According to HSE06, oxygen interstitial close to the amorphous HfO$_2$/amorphous InGaZn$_4$O$_7$ interface (4.0 Å into the amorphous InGaZn4O7 from interface 2, bonded to 1 O at charge +2, bonded to 4 Zn at charge -2, Fermi level at the VBM of amorphous InGaZn4O7, against O2 molecules) (remark: one site in one model; not converged with the cell's size; not checked against measurements) has a formation energy for a defect charge of +2 of -1.28 eV and a formation energy for a defect charge of +1 of -0.18 eV.
At the RPBE ΔSCF on r²SCAN+rVV10 geometries level, a Si atom (bonded to H and 2 N, and to 2 Ru of the surface) of intact adsorbed SiH2(NEt2)2 on (0001) face of ruthenium with 25% of its hcp hollows filled by oxygen in a 2×2 superstructure (coverage 0.57 per nm²) (remark: not checked against measurements; partly dissociated, with a bond stretched by over 18%; at best metastable, as a reacted form is lower; a bond of the surface opens) shows a core-level Si 2p3/2 binding-energy shift (relative to Si bonded to 2 H and 2 N in gaseous SiH2(NEt2)2, after adding the adsorbate-free surface's work function) of -0.40 eV.
At the PBEsol on r²SCAN geometries level, a Sb atom occupying a Nb lattice site in hexagonal NbSi$_2$ (niobium disilicide) (P6$_2$22) (remark: not checked against measurements) shows a solution energy of Sb relative to bulk Sb and bulk Nb of 5.58 eV.
According to r²SCAN+rVV10, a bilayer of H-MoSTe (S-Mo-Te from the bottom) on H-MoSTe (Te-Mo-S from the bottom) sliding from AbA BaB to AbA CbC stacking (sites lettered from the bottom, anions in capitals) (remark: not checked against measurements) has a peak interlayer shear stress (out of AbA CbC stacking) of 491 MPa.
At the HSE06 on r²SCAN geometries level, an O atom (bonded to 3 Ga; 3.75 Å from the defect) at interstitial H (charge +1; as a hydroxyl; nearest metals Zn at 2.3 Å, Ga at 2.4 Å, Zn at 2.8 Å, Ga at 3.0 Å and Ga at 3.1 Å) in amorphous Ga-Zn oxide (Ga:Zn = 2:1) (remark: such values missed their lab check; a learned potential made the glass) shows an electric quadrupole coupling constant C_Q of the O-17 nucleus of 5.90 MHz.
According to r²SCAN-D4/SMD//B3LYP-D4 with no outer waters and a literature proton hydration energy, the aqueous equilibrium [Ag(C5H7O2)(H2O)] ⇌ [Ag(C5H7O2)(OH)]⁻ + H⁺ (ligand, in any protonation state: acetylacetonate) (remark: the same calculation in ωB97M-V/SMD missed its lab check; the method's mean absolute error on like measurements is 4.0 log units) has a pKa value at 25 °C of 10.8.
According to HSE06 + transition-state theory with r²SCAN prefactors, H_i defect in amorphous In-Ga-Zn oxide, cation ratio In:Ga:Zn = 3:1:1 (168-atom sample no. 6) (remark: a learned potential made the glass; the activation energy is too high, to judge by measurements) has a log10 of the frequency factor D$_0$ for diffusion in cm²/s, charge +1, 100–400 °C of -2.3.
According to LDA, B1 SrO with 1 substitutional Be on the Sr sublattice per 16-formula-unit supercell (stress-free, space group R3m, pseudocubic axes a ≤ b ≤ c, single domain at 0 K and fixed strain) (remark: not checked against measurements) has an ε$_r$ along c between E = −1 and +1 MV/cm of 16.5, a change in c-axis polarization on applying 1 MV/cm along c with the stiffer polarity of 1.37 μC cm⁻², a dielectric energy density at 1 MV/cm along the stiffer of the ±c directions of 0.68 J/cm³, an induced polarization P$_{ind}$ at E = 1 MV/cm (along c, softer polarity) of 1.37 μC cm⁻² and an ESD at 1 MV/cm (along c, softer polarity) of 0.69 J/cm³.
According to r²SCAN, (100) cleavage through a layer of substitutional Li on Cu sites in cubic Cu (copper) (Fm$\bar{3}$m) (3.92 Li per nm² or 1 per 4 primitive cells of the plane, neutral cell, cut between atomic planes 1.79 Å apart) has a normal traction T$_n$ at rigid opening δ = 0.25 Å of 15.5 GPa, a normal traction T$_n$ at rigid opening δ = 0.45 Å of 20.0 GPa, a normal traction T$_n$ at rigid opening δ = 0.6 Å of 20.7 GPa, a normal traction T$_n$ at rigid opening δ = 0.65 Å of 20.7 GPa, a normal traction T$_n$ at rigid opening δ = 0.9 Å of 18.8 GPa and a normal traction T$_n$ at rigid opening δ = 1.4 Å of 12.1 GPa.
According to PBEsol on r²SCAN+rVV10 geometries, a free-standing (100) film of 6 cation layers cut from polar orthorhombic (Pca21) Hf0.5Zr0.5O2 (polar axis c, Hf and Zr in alternate planes, 1×2 cell, bare, doped with 2 Nd for Hf and 1 O vacancy per 51 Å² cell, dopants in the middle layers) (remark: not checked against measurements; the doped film is only metastable; its sign can depend on which middle layer the dopants took) has a vacuum-level shift on doping at the face where the level was initially higher minus that at the face where it was initially lower of -0.47 eV.
According to rev-vdW-DF2, Ir in place of one Al atom 2.2 Å below the Al/Ir-terminated IrAl(110) surface (remark: this method missed its lab check on pure metals) has a substitutional energy of Ir at the Al site (μ_Ir and μ_Al from the pure solids) of 3.50 eV and an energy of segregation from the corresponding site 4.4 Å deep to this site (negative if favorable) of -0.51 eV.
At the PBE0-D3(BJ)/SMD//B3LYP-D4 with no outer waters level, the aqueous conversion of [Ru(C2H8N2)3]³⁺ (octahedral, doublet, ligand bound by 6 amine N) to [Ru(C2H8N2)2(C2H9N2)(OH)]³⁺ (octahedral, doublet, ligand bound by 5 amine N, protonated at amine N) (balanced by liquid water; ligand, in any protonation state: ethylenediamine) (remark: not checked against measurements) shows a standard Gibbs energy difference (products − reactants) at 25 °C of 28.8 kJ/mol.
At the ωB97M-V/C-PCM//B3LYP-D4 level, aqueous-phase acidic hydrolysis of the silicon–nitrogen bond by H$_3$O⁺ in silicon nitride modeled as the Si(NH$_2$)$_2$(OH)-NHSiH$_3$ cluster (6 further explicit waters, etchant at 1 mol/L, associative path) (remark: this method missed its lab check; probably overstates the barrier, as another protonated group would leave first; ωB97M-V's Si-N barriers are far below those from measured etch rates) shows a Gibbs free energy barrier at 25 °C (largest rise from the reactants or any preceding minimum) of 75.4 kJ/mol and a common logarithm of the transition-state theory (TST) rate per bond per second in 1 molar etchant at 25 °C of -0.4.
According to r²SCAN+rVV10, the band of the Ge-H stretch of GeH bonded to two Ge and Si (one mode per cell) on Si$_{0.5}$Ge$_{0.5}$(100)-(2×1) with the single dangling bond of every dimer atom passivated by H (1.2 nm² cell) (remark: not checked against measurements; one random arrangement of the alloy) has an infrared intensity I$_⊥$ (per cell, field perpendicular to the surface plane) of 4.9 km/mol.
At the ωB97M-V//ωB97X-D3(BJ) level, the gas-phase dissociative ionization e⁻ + VCl3(OtBu) → VCl2(OtBu) + Cl⁺ + 2 e⁻ (remark: not checked against measurements) shows a thermochemical reaction threshold ΔE(0 K) of 15.96 eV.
According to HISS, Se on O's site in monoclinic ZrO2 (P21/c) (on the O site with 4 Zr neighbours at a mean 2.21 Å, net spin 0 μB at charge +6 and 1 μB at charge +5, in a metastable form at charge +6) (remark: it has rearranged away from the named sites; one charge is never the lowest (negative U); an unsure charge correction; this method missed its lab check) has a transition level (6+/5+) above E$_v$ of 1.42 eV and a transition level (6+/5+) below E$_c$ of 4.71 eV.
According to HSE06, a Ca atom occupying an Al lattice site paired with an Al vacancy defect in α-aluminum oxide (R$\bar{3}$c) (charge -3, spin 1/2, about C1 symmetry, nucleus: Ca with 6 O at 2.07 to 2.35 Å, part of the defect, 2.07 Å from the atom with the most spin) (remark: the isotropic part lacks core polarization) has a principal ⁴³Ca hyperfine coupling smallest in magnitude of -12.3 MHz, a ⁴³Ca principal hyperfine constant A$_2$ (middle in magnitude) of -12.4 MHz and a ⁴³Ca principal hyperfine constant A$_3$ (largest in magnitude) of -24.6 MHz.
At the r²SCAN level, an O vacancy with added OH near the interface of SiO2 on Si(001) (model 2) (0.8 Å into the Si from interface 1) (remark: one site in one model; shallow levels aren't counted; a lower structure may be missing) shows a stable defect charge state q from VBM to CBM of Si of 1 e.
At the HSE06 at r²SCAN's lattice level, a native Si interstitial in 3C-silicon carbide (3C polytype, charge 0, C2v symmetry, local vibrational mode: the 2nd highest of 4, mostly of atoms other than the defect's Si) (remark: may lie within the host's longitudinal optical band) shows a harm. freq. of 1001 1/cm.
At the r²SCAN+rVV10 level, the P21/c monoclinic phase of ZrO$_2$ with Y dopants on 6.25% of cation sites and V co-dopants on 6.25% (stress-free, one quasi-random Zr28Y2V2O64 cell) shows an average low-frequency dielectric constant at constant strain of 21.5, a lowest principal static κ at fixed strain of 16.8, a middle principal static relative permittivity at fixed strain of 22.9 and a largest principal static ε$_r$ at constant strain of 25.0.
At the harmonic transition-state theory on optB88-vdW//rev-vdW-DF2 level, the reaction AlH(CH3)2* → Al(CH3)2* + H* on Al/Ni-terminated NiAl(110) precovered with 7.5 Cl per nm² (0.94 nm² cell) (remark: the same calculation in rev-vdW-DF2 missed its lab check on clean surfaces' barriers; the layer rearranges into a higher form than its reference, and a lower one may exist; the saddle has no imaginary mode on a rigid slab; the saddle is mainly another motion than the bond's breaking) shows a base-10 logarithm of the forward reaction rate constant in s⁻¹ at 200 °C of 11.5, a base-10 logarithm of the forward reaction rate constant in s⁻¹ at 300 °C of 11.8, a base-10 logarithm of the forward reaction rate constant in s⁻¹ at 400 °C of 11.9 and a 300 °C reverse rate constant per site at unit coverages, log10(k/s⁻¹) of 9.5.
At the r²SCAN+rVV10 level, the reaction Si-O + CH3OH → Si-OCH3 + H-O of one molecule with one Si-O bond in amorphous Si2N2O (mean over 3 typical bonds) (remark: this method missed its lab check on reaction energies; a learned potential made the glass; at some sites the attacked bond doesn't fully break) shows a ΔE$_r$ with respect to the isolated gas molecule and the empty glass host (exothermic if < 0) of 2.22 eV.
At the RPBE//rev-vdW-DF2 level, the reaction AlBrI2* → AlBrI* + I* on Al-terminated D023-ZrAl3(110) (remark: the saddle is mainly another motion than the bond's breaking) shows a forward activation barrier from the adsorbed reactant of 0.01 eV and an E$_{TS}$ relative to the gas-phase reactant of -1.55 eV.
According to r²SCAN molecular dynamics, the recoil ejection of I from the surface of Si(111) with an on-top H monolayer (one per top Si) in which I replaces H at an areal density of 0.9 nm⁻² (kick along the outward normal to the I atom, which has 1 I-Si bond to the surface and is outermost, 1.15 nm² cell at 0 K) (remark: this method missed its lab check on differences between elements' cohesive energies) has a critical recoil energy of 4.09 eV and a ratio of threshold recoil energy to frozen-atom removal energy of 1.32.
According to RPBE on r²SCAN geometries, a Cd atom occupying a Si lattice site in orthorhombic TiSi (titanium monosilicide) (Pnma) (remark: not checked against measurements) has a solution energy of Cd relative to bulk Cd and bulk Si of 2.62 eV.
According to PBEsol ΔSCF on r²SCAN+rVV10 geometries, an N atom (bonded to 2 C and Al) of intact adsorbed Al(NMe2)3 on amorphous HfO$_2$ surface with OH at an areal density of 6.7 nm⁻² (coverage 0.84 per nm²) (remark: not checked against measurements; one small patch, and a learned potential made the glass; at best metastable, as a reacted form is lower) has a N 1s XPS chemical shift from N bound to 2 C and one Al in gas-phase Al[N(CH3)2]3 of -1.04 eV.
According to DD-r²SCAN, interstitial H paired with a native O interstitial in bixbyite indium(III) oxide (net spin 1 μB at charge 0 and 0 μB at charge -1) (remark: one charge is never the lowest (negative U)) has an offset ΔQ of the potential energy curve minima for charge states 0 and -1 of 4.19 amu^½ Å and a max. atomic displacement, 0/-1 of 0.20 Å.
According to r²SCAN+rVV10//rev-vdW-DF2, the reaction SiCl3CH3* → CH3* + SiCl3* on Mo/Si-terminated tetragonal MoSi2(110) (remark: not checked against measurements) has a ΔE$_{rxn}$ (species adsorbed separately) of 0.55 eV.
According to PBE0-D3(BJ) on r²SCAN+rVV10 geometries, the reaction Si-O + NH3 → Si-NH2 + H-O of one molecule with one Si-O bond in vitreous ZrSiO$_4$ (at one 1.68 Å bond picked as typical, with the attacked Si bonded to 4 O, and the leaving O to 2 Si and 1 Zr at angles of 87° and 123° to the bond) (remark: barely checked against measurements; a learned potential made the glass; other bonds change too; probably about 0.2 eV too low, to judge by coupled cluster on molecules; the search is unsure in glasses with a metal; the highest of 3 saddles; a higher saddle may lie on the way) has a barrier height ΔE‡ relative to the infinitely separated molecule and glass of 2.33 eV.
According to HSE06 on r²SCAN+rVV10 geometries, antipolar orthorhombic (Pbca) Hf$_{0.5}$Zr$_{0.5}$O$_2$ doped with 3.12 cat.% Sr, charge-compensated by oxygen vacancies on 1.56% of the O sites (clamped to the polar phase's (111) plane at -1% biaxial strain, in its own lowest orientation, one quasi-random Zr16Hf15SrO63 cell) (remark: not checked against measurements) has an energy above the polar Pca2_1 film of -15.2 meV per formula unit.
According to rev-vdW-DF2, NH$_2$NH adsorbed on the Ir(211) surface precovered with 12.8 × 10^14 F atoms/cm² (1.09 nm² cell) has a Bader net charge Q$_{ads}$ of 0.71 e, a work function shift upon adsorption of -0.58 eV and a highest harmonic vibrational frequency of the adsorbate of 3387 1/cm.
At the r²SCAN level, cubic PtAl$_2$ (platinum dialuminide) (Fm$\bar{3}$m) (fluorite-type structure, under a constant hydrostatic tension of 2 GPa, in shear on (001) along [110], other stresses relaxed, stress and strain counted from the hydrostatic state) (remark: past the first instability in r2SCAN) shows a minimum phonon frequency over q-points commensurate with a small supercell at a shear strain of 14% (excluding acoustic modes at Γ, imaginary given as negative) of -1.13 THz, a minimum phonon frequency over q-points commensurate with a small supercell at a shear strain of 17.5% (excluding acoustic modes at Γ, imaginary given as negative) of -1.68 THz, a minimum phonon frequency over q-points commensurate with a small supercell at a shear strain of 28% (excluding acoustic modes at Γ, imaginary given as negative) of -2.34 THz and a minimum phonon frequency over q-points commensurate with a small supercell at a shear strain of 42% (excluding acoustic modes at Γ, imaginary given as negative) of -3.22 THz.